GAM gives URuGa₅ [P4/mmm, No. 123] (remark: not the ground state) a density of states within about 0.2 eV of the Fermi level of 0.943 states/eV per atom, a spin polarisation near the Fermi level of 49.70 % and a largest spin moment on one atom of 2.366 μB.

PBEsol predicts that MnCr₄Al [F-43m, No. 216] has a density of states within about 0.2 eV of the Fermi level of 0.853 states/eV per atom, a spin polarisation near the Fermi level of 30.20 % and a largest spin moment on one atom of 1.806 μB.

MS-PBEl gives Ba₃Pd₂Zn₂ [Immm, No. 71] a density of states within about 0.2 eV of the Fermi level of 0.589 states/eV per atom.

mBEEF gives GdTe2 [P4/nmm] (remark: doubtful) a density of states within about 0.2 eV of the Fermi level of 0.200 states/eV per atom.

MS-PBEl predicts that Ti3Mo4 [I4/mmm] (+1.6% biaxial strain in the (001) plane, other dimensions held) has a density of states within about 0.2 eV of the Fermi level of 1.059 states/eV per atom.

revTPSS predicts that ScZrBi [I4/mmm] (-3% biaxial strain in the (110) plane) has a density of states within about 0.2 eV of the Fermi level of 1.027 states/eV per atom.

r²SCAN gives Pd₆SiC₂ [P-6, No. 174] a density of states within about 0.2 eV of the Fermi level of 0.292 states/eV per atom.

vdW-DF-C09 gives LaZn3Al [I4mm] (at 2 GPa) a density of states within about 0.2 eV of the Fermi level of 0.440 states/eV per atom.

PBEsol gives In₄GaAs₃Sb₂ [Imm2, No. 44] (+2.25% biaxial (010) strain at constant perpendicular cell length) a density of states within about 0.2 eV of the Fermi level of 0.560 states/eV per atom, an energy relative to the unstrained cell of 10.68 meV/atom and a mean in-plane stress, positive in tension of 3.201 GPa.

SCAN predicts that PbSe [Pm-3m, No. 221] (external pressure of 4 GPa) (remark: doubtful) has a density of states within about 0.2 eV of the Fermi level of 0.379 states/eV per atom.

PBEsol gives Ti2Cr [I4/mmm] (-1.5% biaxial strain in the (001) plane) a density of states within about 0.2 eV of the Fermi level of 1.735 states/eV per atom, a mean Fermi velocity of 2.474 10⁵ m/s, an energy relative to the unstrained cell of 5.155 meV/atom and a mean in-plane stress, positive in tension of -3.808 GPa.

HSE06 predicts that ZnRhSi2 [P4/nmm] has a density of states within about 0.2 eV of the Fermi level of 0.248 states/eV per atom.